Calculated properties

DFT (r2SCAN) run on monoclinic O2Zr (P2_1/c) (remark: doubtful: it includes the strain energy of another functional's geometry) finished: ΔEf = -3.7 eV/atom; vs experimental value: formation enthalpy -1100.6 kJ/mol (baddeleyite, 298 K)